Calculations on arsenic dissolved at low concentration in Pd2 Si3 Y3 (space group Cmcm, #63) with r2SCAN (remark: it replaces Si) yield a solution energy E_sol at solute saturation of 0.74 eV and a volume change of the host lattice of 0.8 Å³ per solute atom.